First-principles data

Crystal  Space group  System  Theory  Remark  Result
AgAu3Al2  No. 38  -  r2SCAN meta-GGA  -  formation energy -0.3 eV per atom
Hf2Zr3Rh3  No. 71  -  DFT (PBEsol)  -  elastic Debye temperature 251.5 K
YPdGa2  No. 63  -  HSE06 hybrid DFT  -  density of states within about 0.4 eV of the Fermi level 0.339 states/eV per atom
HfTiNi2Cu2In2  No. 115  neutral titanium antisite on the nickel site, 32-atom cell  DFT (PBEsol)  -  density of states within about 0.4 eV of the Fermi level 0.551 states/eV per atom; spin polarisation near the Fermi level -1.88 %; net spin moment of the cell 2.717 μB; largest spin moment on one atom 1.188 μB
CaCu4Zn2  I4/mmm  -  r2SCAN meta-GGA  -  density of states within about 0.4 eV of the Fermi level 0.346 states/eV per atom
MgPb6S7(001) slab  No. 12  9.1 Å film  HSEsol  -  calculated band gap 1.8 eV
SrIr5Zn7  No. 5  gallium at the zinc position (next to 4 Ir and 6 Zn), 1 in 14  OFR2  doubtful: it includes the strain energy of another functional's geometry  substitution energy -0.4 eV
Pt4Cu3(100) slab  No. 139  6.8 Å film  DFT (PBEsol)  -  work function 5.1 eV
VNi6Ge6(10-11) slab  No. 191  11.3 Å film  DFT (PBEsol)  -  density of states within about 0.2 eV of the Fermi level 0.773 states/eV per atom; spin polarisation near the Fermi level -7.87 %; largest spin moment on one atom 1.593 μB
La6RhCo(11-20) slab  No. 148  10.1 Å film  DFT (PBEsol)  -  work function 2.6 eV
Pt3Ag2(0001) slab  No. 164  11.8 Å film  DFT (PBEsol)  -  density of states within about 0.2 eV of the Fermi level 0.658 states/eV per atom
Gd2ZrO5  Cmcm  (001) surface, 16.3 Å film  DFT (PBEsol)  -  surface energy 1.2 J/m²
TaIrCoAl  R3m  -  rev-vdW-DF2  -  calculated gap between filled and empty levels 0.000 eV
Ir3PtGa4  No. 123  -  r2SCAN+D3(BJ)-ATM+SOC  -  density of states within about 0.4 eV of the Fermi level 0.241 states/eV per atom
Al4As3Sb  No. 8  -  DFT (PBEsol)  -  formation energy -0.3 eV per atom
PbC2N2S2  No. 15  neutral nitrogen-site vacancy, 28-atom cell  DFT (PBEsol)  -  calculated gap between filled and empty levels 0.355 eV